interstitial Ga near the interface of amorphous Al2O3 on amorphous InGaZn4O7 (0.2 Å into the amorphous Al2O3 from interface 1, bonded to 4 O at charge +3, bonded to 3 O + 2 Zn at charge +1) was studied in r2SCAN (remark: one site in one model; one charge is only metastable; includes a wider rearrangement of the stack; the defect moves or rebonds away from this site; not converged with the cell's size; its depth differs with its charge; the same calculation in HSE06 missed its lab check), where its (+3/+2) charge transition level above the a-InGaZn4O7 VBM equals 2.24 eV and its (+3/+1) charge transition level above the a-InGaZn4O7 VBM equals 1.66 eV.

near-interfacial V_O in an amorphous HfO2/InGaZn4O7 bilayer, both layers amorphous (1.8 Å into the amorphous InGaZn4O7 from interface 1) was studied in HISS (remark: one site in one model; one charge is only metastable; the glass itself may hold the carrier; a lower structure may be missing; the same calculation in HSE06 missed its lab check), where its (+2/0) charge transition level above the a-InGaZn4O7 VBM equals 3.83 eV.